First-principles data

With r2SCAN ΔSCF, we obtain for an In atom (with a share of the trapped electrons; neighbours O at 2.20, 2.22, 2.30, 2.41 and 2.42 Å; nearest metal In at 2.84 Å; 1.85 Å from the defect) at an O vacancy with one H 2.1 Å away (charge -1; as H on metal; the missing O was bonded to 3 In; the metals nearest to the vacant site are In at 1.6 Å, In at 1.8 Å, In at 2.1 Å, In at 3.6 Å and In at 3.8 Å) in amorphous In$_2$O$_3$ (remark: not checked against measurements; a learned potential made the glass; it may ionize in a larger cell; metals trap two of the electrons, and in HSE06 such forms are almost never as stable as charge +1; without the cell's charged background, about 0.2 eV higher per unit of positive charge) a core-electron binding energy shift ΔCEBE of In 3d from the In mean in the defect-free film of -0.32 eV. With r2SCAN ΔSCF, we obtain for the nearest metal to an H on metal at interstitial H (charge -1) in a-In–Ga–Zn–O with cation ratio In:Ga:Zn = 10:1:1 (remark: not checked against measurements; a learned potential made the glass; without the cell's charged background, about 0.2 eV higher per unit of positive charge; some sites aren't minima in HSE06; some sites include a lasting rearrangement of the glass; most sites probably have a lower form) an In 3d ⟨ΔE$_b$⟩ over 24 In sites (zero at the mean In binding energy of the film without defects) of -0.09 eV, a minimum In 3d core-level binding-energy shift over 24 In sites (relative to the In mean in the defect-free film) of -0.57 eV, an In 3d core-level binding energy shift relative to the In average in the defect-free film (maximum over 24 sites where the atom is In) of 0.33 eV, an In 3d core-level binding energy shift relative to the In average in the defect-free film, averaged over the 10 sites bonded to 4 O and 1 H of 0.05 eV and an In 3d core-level binding energy shift relative to the In average in the defect-free film, averaged over the 14 sites bonded to 5 O and 1 H of -0.19 eV. With HSE06 ΔSCF on r2SCAN geometries, we obtain for an In atom (with a share of the trapped electrons; neighbours O at 2.18, 2.21, 2.21, 2.25 and 2.36 Å; nearest metal In at 2.89 Å; 3.93 Å from the defect) at interstitial H (charge -1; as a hydroxyl; nearest metals In at 2.6 Å, In at 2.7 Å, In at 2.8 Å, Zn at 3.2 Å and In at 3.2 Å) in amorphous In-Ga-Zn oxide (In:Ga:Zn = 4:1:1) (remark: not checked against measurements; a learned potential made the glass; it may ionize in a larger cell; metals trap two of the electrons, and in HSE06 such forms are almost never as stable as charge +1; without the cell's charged background, about 0.2 eV higher per unit of positive charge) a core-electron binding energy shift ΔCEBE of In 3d from the In mean in the defect-free film of -0.20 eV. With HSE06 ΔSCF on r2SCAN geometries, we obtain for In on Ga's site next to interstitial O in beta-Ga2O3 [C2/m] (charge -2, on the O site with 3 Ga at 1.84 to 1.94 Å and the Ga site with 6 O at 1.94 to 2.07 Å, atom: In with 7 O at 2.12 to 2.28 Å, part of the defect) (remark: such values missed their lab check, which had only other elements) an In 3d binding energy minus that of indium substituting for gallium in charge state 0 of -0.88 eV. Calculations on an In atom (bonded to 6 O at 2.05 to 2.33 Å; 4.0 Å from the defect's centre; 1.7 Å into the amorphous InGaZnO4 from the interface) at N on O's site with added H (charge +5; spin moment 1 μB; 0.9 Å into the amorphous InGaZnO4 from the interface) in a stack of amorphous SiO2 on amorphous InGaZnO4 (model 2) with HSE06 ΔSCF (remark: atoms' shifts narrowly missed their lab check; one small model of the interface; the mean of any spin-split line; includes a wider rearrangement of the stack; an unsure alignment; atoms move off their sites) yield an In 3d core-electron binding energy shift (ΔCEBE), zeroed at the interior average of the amorphous InGaZnO$_4$ film without the defect of 1.33 eV. Calculations on an In atom (neighbours O at 2.12, 2.12, 2.17, 2.18 and 2.44 Å; H at 1.93 Å; nearest metal Ga at 3.06 Å; 1.93 Å from the defect) at interstitial H (charge -1; as H on metal; nearest metals In at 1.9 Å, In at 1.9 Å, Ga at 2.3 Å, In at 3.2 Å and Ga at 3.3 Å) in a-In-Ga-O (cation ratio In:Ga = 2:1) with r2SCAN ΔSCF (remark: not checked against measurements; a learned potential made the glass; usually not the lowest form at this charge; without the cell's charged background, about 0.2 eV higher per unit of positive charge) yield a core-electron binding energy shift ΔCEBE of In 3d from the In mean in the defect-free film of -0.04 eV. Calculations on an In atom (bonded to 5 O at 2.00 to 2.36 Å; 2.2 Å from the defect's centre; 0.2 Å into the amorphous Al2O3 from the interface) at an O vacancy (charge +2; 1.1 Å into the amorphous In3GaZn2O8 from the interface) in a stack of amorphous Al2O3 on amorphous In3GaZn2O8 with r2SCAN ΔSCF on HSE06 geometries (remark: atoms' shifts narrowly missed their lab check; one small model of the interface; includes a wider rearrangement of the stack; includes this model's interface dipole) yield an In 3d core-electron binding energy shift (ΔCEBE), zeroed at the interior average of the amorphous In$_3$GaZn$_2$O$_8$ film without the defect of 1.00 eV. Calculations on an In atom (neighbours O at 2.07, 2.11, 2.12 and 2.14 Å; H at 1.88 Å; nearest metal Ga at 3.04 Å; 1.88 Å from the defect) at an O vacancy holding one H (charge +1; as H on metal; the missing O was bonded to 4 In; nearest metals In at 2.0 Å, In at 2.2 Å, In at 2.4 Å, In at 2.6 Å and In at 3.3 Å) in a-In-Ga-O (cation ratio In:Ga = 3:1) with LAK ΔSCF on r2SCAN geometries (remark: not checked against measurements; a learned potential made the glass; without the cell's charged background, about 0.2 eV higher per unit of positive charge) yield a core-electron binding energy shift ΔCEBE of In 3d from the In mean in the defect-free film of 0.07 eV. Calculations on an In atom (neighbours O at 2.00, 2.03, 2.11 and 2.14 Å; nearest metal In at 3.24 Å; 3.63 Å from the defect) at interstitial H (charge +1; as a hydroxyl; nearest metals Ga at 2.4 Å, Zn at 2.5 Å, Ga at 2.8 Å, Zn at 2.9 Å and Ga at 3.1 Å) in amorphous In-Ga-Zn oxide (In:Ga:Zn = 3:2:1) with r2SCAN ΔSCF (remark: not checked against measurements; a learned potential made the glass; without the cell's charged background, about 0.2 eV higher per unit of positive charge) yield a core-electron binding energy shift ΔCEBE of In 3d from the In mean in the defect-free film of 0.17 eV. With r2SCAN ΔSCF, we obtain for an In atom (with a share of the trapped electrons; neighbours O at 2.13, 2.24, 2.27 and 2.44 Å; nearest metal In at 2.94 Å; 1.9 Å from the defect) at an O vacancy holding one H (charge -1; as H on metal; the missing O was bonded to 2 In and 1 Ga; nearest metals In at 1.9 Å, In at 1.9 Å, Ga at 1.9 Å, In at 3.3 Å and Ga at 3.5 Å) in a-In-Ga-O (cation ratio In:Ga = 1:2) (remark: not checked against measurements; a learned potential made the glass; metals trap two of the electrons, and in HSE06 such forms are almost never as stable as charge +1; without the cell's charged background, about 0.2 eV higher per unit of positive charge) a core-electron binding energy shift ΔCEBE of In 3d from the In mean in the defect-free film of -0.41 eV. With PBEsol ΔSCF on r2SCAN geometries, we obtain for a Be$_{In}$-V$_{P}$ pair in indium phosphide InP (charge 0, atom: In with 3 P at 2.60 to 2.66 Å and 1 In at 3.17 Å, 2.1 Å from the defect) (remark: such values missed their lab check, which had only other elements; one k-point can split like atoms by about 0.3 eV) a change in indium 3d binding energy from its perfect-crystal value of -0.08 eV. Calculations on an In atom (neighbours O at 2.05, 2.18, 2.19, 2.24 and 2.56 Å; H at 1.79 Å; nearest metal Zn at 3.02 Å; 1.79 Å from the defect) at an O vacancy holding two H (charge 0; as two H on metals; the missing O was bonded to 4 In; nearest metals In at 1.9 Å, In at 2.1 Å, In at 2.4 Å, In at 2.6 Å and In at 3.4 Å) in amorphous In-Zn oxide (In:Zn = 2:1) with r2SCAN ΔSCF (remark: not checked against measurements; a learned potential made the glass) yield a core-electron binding energy shift ΔCEBE of In 3d from the In mean in the defect-free film of -0.08 eV. With r2SCAN ΔSCF on HSE06 geometries, we obtain for an In atom (bonded to 2 O at 2.14 to 2.21 Å and 2 As at 2.57 to 2.61 Å; 3.1 Å from the defect's centre; 0.6 Å into the In0.5Ga0.5As from the interface) at an O vacancy (charge 0; at the interface) in a stack of Al$_2$O$_3$ on In$_{0.5}$Ga$_{0.5}$As(001) with cation termination (remark: atoms' shifts narrowly missed their lab check; one small model of the interface; the alloy is an ordered stand-in; includes a wider rearrangement of the stack; its carriers may lie in a trap of the stack's own; atoms move off their sites) an In 3d BE shift vs. the same atom without the defect of 0.24 eV. Calculations on an In atom (with a share of the trapped electrons; neighbours O at 2.11, 2.19, 2.26 and 2.57 Å; nearest metal Zn at 2.57 Å; 1.8 Å from the defect) at an O vacancy holding one H (charge -1; as H on metal; the missing O was bonded to 1 In and 2 Zn; nearest metals Zn at 1.2 Å, In at 1.8 Å, Zn at 2.0 Å, Zn at 3.2 Å and Zn at 3.3 Å) in a-In–Ga–Zn–O with cation ratio In:Ga:Zn = 2:1:3 with r2SCAN ΔSCF (remark: not checked against measurements; a learned potential made the glass; it may ionize in a larger cell; metals trap two of the electrons, and in HSE06 such forms are almost never as stable as charge +1; without the cell's charged background, about 0.2 eV higher per unit of positive charge) yield a core-electron binding energy shift ΔCEBE of In 3d from the In mean in the defect-free film of -0.59 eV. Calculations on an In atom (neighbours O at 2.17, 2.20, 2.20, 2.23, 2.30 and 2.45 Å; nearest metal In at 3.03 Å) in a-In-Zn-O (cation ratio In:Zn = 1:1) (quenched sample no. 5, free of defects) with r2SCAN ΔSCF (remark: not checked against measurements; a learned potential made the glass) yield a core-electron binding energy shift ΔCEBE of In 3d from the In mean in the defect-free film of 0.45 eV. Calculations on an In atom (with a share of the trapped electrons; neighbours O at 2.10, 2.10 and 2.10 Å; nearest metal In at 2.83 Å; 2.84 Å from the defect) at interstitial H (charge -1; as a hydroxyl; nearest metals In at 2.6 Å, Ga at 2.6 Å, In at 2.7 Å, Ga at 2.8 Å and In at 2.8 Å) in amorphous In-Ga-Zn oxide (In:Ga:Zn = 2:3:1) with r2SCAN ΔSCF (remark: not checked against measurements; a learned potential made the glass; metals trap two of the electrons, and in HSE06 such forms are almost never as stable as charge +1; includes a lasting rearrangement of the glass; without the cell's charged background, about 0.2 eV higher per unit of positive charge) yield a core-electron binding energy shift ΔCEBE of In 3d from the In mean in the defect-free film of -0.41 eV.